Calculated properties

HSE06, on the structure from r2SCAN+rVV10, of the electrons alone, at long wavelengths predicts that Na1 P1 Sn1 [P6_3mc, no. 186] has an index of refraction calculated with HSE06 of 2.995 and a HSE06 birefringence of 0.603.